DFT-r2SCAN predicts that an In atom (with a share of the trapped electrons; neighbours O at 2.11, 2.20 and 2.20 Å; nearest metal Zn at 2.87 Å; 3.75 Å from the defect) at an O vacancy holding one H (charge -1; as H on metal; the missing O was bonded to 1 In and 2 Ga; nearest metals Ga at 1.7 Å, Ga at 1.8 Å, In at 2.5 Å, Ga at 3.4 Å and Zn at 3.4 Å) in a-InGaZnO4 model prepared by cooling at 270 K/ps (remark: not checked against measurements; a learned potential made the glass; metals trap two of the electrons, and in HSE06 such forms are almost never as stable as charge +1; includes a lasting rearrangement of the glass; without the cell's charged background, about 0.2 eV higher per unit of positive charge; with the core hole its sign may differ) has an In 1s binding energy shift without final-state effects, relative to the In average in the defect-free film of 0.53 eV and an In 1s binding energy shift without final-state effects, relative to the same atom in the absence of the defect of 0.37 eV. RPBE on r2SCAN geometries gives Re_Ti substitutional defect in amorphous TiN (averaged over the different sites) (remark: not checked against measurements; a learned potential made the glass; sites were chosen for an easy hop of the host's atom) a solute–vacancy binding energy for an adjacent Ti vacancy (positive = attraction) of 0.02 eV, a ΔE‡ for the hop into a neighboring Ti vacancy of 1.39 eV and a difference in vacancy-mediated diffusion activation energy from Ti self-diffusion, taken as barrier difference less vacancy binding energy of 0.39 eV. rev-vdW-DF2 gives monolayer MoS2 with an adsorbed Mo_6 cluster (lowest-energy geometry found, no chemical reaction with the support) (remark: the same calculation in r2SCAN+rVV10 missed its lab check) a binding energy per atom relative to isolated adatoms (positive = bound) of 2.64 eV, an energy per atom relative to the bulk metal of 2.42 eV, an E_bind per atom, free-atom reference (positive = stable) of 4.34 eV and a splitting energy into 3-atom + 3-atom adsorbed clusters of 5.20 eV. r2SCAN+rVV10 gives the reaction N-H* + MoCp2H2 → N-MoH2(C5H5)* + CpH (MoCp2H2 = bis(cyclopentadienyl)dihydridomolybdenum) at a full inhibitor layer of acetylacetone (enol) (bound by Hacac + NH2* → C5H7O2* + NH3; 3.4 per nm²), less one molecule per cell, on amorphous Si3N4, surface groups: 4.3 NH2/nm² + 4.3 NH/nm² (A = 1.16 nm² per cell) (remark: not checked against measurements; its edge-sharing tetrahedra may be unusually reactive; one patch of a glass that a learned potential made; the slab has a lower form) a reaction energy before product desorption, relative to the separated reactants of 2.46 eV and a ΔEr for non-interacting reactants going to non-interacting products of 2.03 eV. ωB97M(2) with measured sublimation enthalpies and rev-vdW-DF2's formation energy of the solid gives the reaction 2 NiCp2(g) + Si3H8(g) → Ni2Si(s) + 2 cyclo[CH(SiH3)CHCHCHCH](g) + 2 CpH(g) (remark: the same calculation in ωB97M-V missed its lab check) a reaction enthalpy at 298 K of -1.87 eV. r2SCAN molecular dynamics predicts that the Si primary knock-on atom (PKA) in ordered Si0.5Ge0.5 in F-43m (individual trajectory, 144-atom cell, T = 0 K, struck atom bound to 4 Ge atoms and given 15.7 eV of kinetic energy, directed about 3° from [111] and 3° from the direction of a bonding partner, Ge atom 2.4 Å forward along the recoil axis at a lateral offset of 0.1 Å) has an elapsed time t at peak PE of 113.8 fs, a distance of the primary knock-on atom (PKA) from its initial position when the potential energy is highest of 2.45 Å, a minimum Ge–Ge distance reached in the cell of 2.43 Å, a minimum Ge–Si pair separation r_min attained in the simulation box of 1.56 Å and a minimum Si–Si distance reached in the cell of 2.06 Å. r2SCAN ΔSCF on HSE06 geometries predicts that an O atom (bonded to 2 Si at 1.61 to 1.65 Å with an angle of 152°; 4.2 Å from the defect's centre; 0.9 Å into the amorphous SiO2 from the interface) at interstitial H (charge -1; 0.6 Å into the amorphous SiO2 from the interface) in a stack of SiO2/Si(111) (remark: atoms' shifts narrowly missed their lab check; one small model of the interface; a lower structure may be missing) has a change in the same atom's O 1s binding energy on introducing the defect of -0.37 eV. PBEsol + Boltzmann transport with a constant relaxation time gives LuNi2Si2 in I4/mmm (r2SCAN structure) (remark: the same calculation in r2SCAN missed its lab check on Hall coefficients for a constant mean free path) a low-field Hall coefficient R0 for H ∥ a at T = 295 K of 1.19 ×10⁻¹⁰ m³/C, an ordinary Hall resistivity per unit field ρH/B at 295 K for weak B along c (negative for electron-like conduction) of -1.31 ×10⁻¹⁰ m³/C and a direction-averaged ordinary low-field Hall coefficient RH at 295 K (negative for electrons) of 0.355 ×10⁻¹⁰ m³/C. r2SCAN ΔSCF on r2SCAN+rVV10 geometries gives a surface Ru atom (bonded to 6 Al and 4 Ru, and to O of the adsorbate; 0.1 Å above the adsorbate-free surface's top heavy atom) beside intact adsorbed MoOCl4 on bare RuAl (110) substrate (adsorption density 1.00 nm⁻²) (remark: its lab check passed, but had no case like this; at best metastable, as a reacted form is lower) a ruthenium 3d5/2 core-electron binding energy shift (ΔCEBE) from the same level in the substrate of 0.31 eV, an initial-state component of the Ru 3d5/2 binding energy shift with respect to the substrate line of 0.42 eV and a screening component of the substrate-referenced ruthenium 3d5/2 binding-energy shift of -0.11 eV. vdW-DF2 gives MoCl5/H(1 ML, fcc)/Co(0001) (associative (non-dissociative) adsorption at 1.19 nm⁻²) (remark: partly dissociated, with a bond stretched by over 18%) a length of the shortest adsorbate-to-surface Cl-Co bond of 2.61 Å. harmonic transition-state theory on r2SCAN+rVV10//rev-vdW-DF2 gives the reaction CCHCHCC* → CCHCHC* + C* on Ir(211) (remark: the same calculation in rev-vdW-DF2 missed its lab check on barriers; the barrier may be too low, as DFT didn't follow the whole path) a log10 kf(200 °C) in s⁻¹ of -0.3, a log10 kf(300 °C) in s⁻¹ of 2.1, a log10 kf(400 °C) in s⁻¹ of 3.8 and a log₁₀(k_−1/s⁻¹), reverse step, per site with θ = 1 for each reacting adsorbate, T = 300 °C of 0.6. r2SCAN+rVV10 predicts that an orthorhombic (Pca2_1) Hf0.5Zr0.5O2(001) ferroelectric capacitor with Mo(110) electrodes at zero bias (thickness 8 cation layers, ordered alloy, bcc-Mo strained to the film's in-plane lattice, single domain, abrupt interfaces, cubic fluorite as the polarization reference, top interface enriched by 1/2 H per outermost cation, polarization pointing up) (remark: not checked against measurements) has a Φn(top interface) − Φn(stoichiometric top interface) of 0.41 eV. PBE0-D3(BJ) gives gaseous V(iBu)Cl3 a distance from the central V to the ligand C atom of 1.971 Å, a shortest V-Cl bond in the coordination sphere of the central atom of 2.147 Å, a longest center-to-ligand V-Cl distance of 2.167 Å, a partial charge on the central V from IAO population analysis of 1.19 e and a central-atom V charge from Bader charge analysis of 1.79 e. DFT-r2SCAN predicts that InGaZnO4:Ti (R3m, 11.1% substitution on the Zn site, [Ti] = 1.4×10²¹ cm⁻³) (crystal with Ga and Zn in separate layers, periodic array of neutral dopants, at the undoped r2SCAN lattice, site symmetry m) (remark: not checked against measurements; the cell's shape limits the site symmetry) has an average distance from Ti to its nearest neighbors of 2.001 Å, a shortest Ti nearest-neighbor distance of 1.899 Å, a largest distance from Ti to a nearest neighbor of 2.238 Å, a displacement of the Ti atom from its ideal lattice site of 0.12 Å and a mean nearest-neighbour distance at the substitution site in the pristine host of 1.987 Å. r2SCAN+rVV10 gives one Ar atom in HfO2 in the amorphous state (most stable site in a single supercell, center 2.34 Å from the nearest unperturbed host atom, shortest guest–host distance d(Ar–O) = 2.57 Å, static) (remark: a learned potential made the glass; bonds of the glass change) a guest harm. vib. freq. (highest, glass fixed) of 250 cm^-1, a 2nd largest harmonic wavenumber of the guest species with the host immobilized of 220 cm^-1 and a harmonic vibrational frequency of the guest's 3rd highest mode with the glass atoms frozen of 140 cm^-1. ωB97M(2)//PBE0-D3(BJ) gives the gas-phase reaction Cu(NMe2) → CuH + MeN=CH2 (remark: not checked against measurements) a Δ‡H at 298 K (one step) of 140.2 kJ mol⁻¹.